DFT results

Co5Rh (space group Pmm2), at the lattice parameters of Ru5Rh by GGA-PBE → avg. NN distance rNN 2.634 Å, ⟨d⟩ from the Co site to its 12 NNs 2.689 Å
InSe, nanosheet, in-plane strain: +0.75%, biaxial by GGA-PBE → avg. NN distance rNN 2.691 Å, height difference Δz between the highest and lowest atoms 5.344 Å, shortest In–neighbor distance in the first coordination shell 2.691 Å, maximum distance from In to its first-shell neighbors 2.831 Å